Simulation summary

When Co2TiSi3 in P6/mmm is calculated with DFT (r2SCAN), the volume is 12.3 Å³ per atom. We ran DFT (r2SCAN) on InPt2Y in R-3m (no spin) and found that its volume is 20.1 Å³ per atom. We ran r²SCAN+rVV10 on InLaBa2Se5 in Cmc21 and found that its volume is 30.9 Å³ per atom. When BeB2C2 in Pm is calculated with DFT (r2SCAN), the volume is 7.9 Å³ per atom.